Compound, Symmetry, Case, Method, Remark, Result
Fe3Co4Ga, P4/mmm, -, BEEF-vdW, -, magnetic moment 1.77 μB/atom
CuO, R3m, +0.8% biaxial strain in the (0001) plane, SevenNet-0 (machine-learned potential), -, "energy relative to the unstrained cell 0.554 meV/atom; mean in-plane stress, positive in tension 0.965 GPa"
NaBrF2, R-3m, at 5 GPa, PBE0, -, calculated band gap 3.53 eV
Pb2ZnSSe2, Cmc21, -, evGW0@r2SCAN, -, calculated smallest direct gap 2.167 eV
Ni5Ag2Sn, I4/mmm, -, DFT-PBEsol, -, calculated band gap 0.00 eV
Ca4RuO6, R-3c, -2.4% uniaxial strain along [0001], DFT (r2SCAN), -, lattice constant a 9.443 Å; lattice constant c 10.83 Å; density 4.259 g/cm³; mean distance to the nearest neighbour 2.136 Å; shortest distance from O to its first shell of neighbours 2.012 Å; longest distance from O to its first shell of neighbours 2.012 Å
Sc2PdAg, Fm-3m, -, hybrid DFT (HSE06), -, calculated band gap 0.00 eV
PbCdSe2, Amm2, -, TASK, doubtful: the gap is so narrow that the bands may be inverted, electron effective mass 0.33 m_e
Mg3Pd4Cd2, P-3m1, on the lattice of Mg3Pd4In2, hybrid DFT (HSE06), -, density of states within about 0.2 eV of the Fermi level 0.292 states/eV per atom
TiNbSb, P4/nmm, -, PET-OMat-S (machine-learned potential), -, formation energy -0.29 eV/atom
In2HfBr2I4, C2/m, "+3% biaxial strain in the (100) plane, other dimensions held", DFT-PBEsol, -, "energy relative to the unstrained cell 5.836 meV/atom; mean in-plane stress, positive in tension 0.790 GPa"
RaPtCl6, R-3m, +0.75% biaxial strain in the (0001) plane, DFT (r2SCAN), -, "median energy of the optical transitions 6.219 eV; energy relative to the unstrained cell 0.116 meV/atom; mean in-plane stress, positive in tension 0.262 GPa"
BaP2O4H4, Ccce, +1% uniaxial strain along [001], evGW0@r2SCAN, -, calculated smallest direct gap 8.155 eV
Cu3Co5O8, C2/m, -, PBE+U, -, lattice constant a 11.12 Å; lattice constant b 5.806 Å; lattice constant c 5.769 Å; β of the conventional cell 119.5 °
Ba2In7Sn, P-4m2, at 2 GPa, DFT (r2SCAN), -, change in volume -4.304 %
SrCu3InSe4, Ama2, -, SevenNet-l3i5 (machine-learned potential), -, formation energy -0.65 eV/atom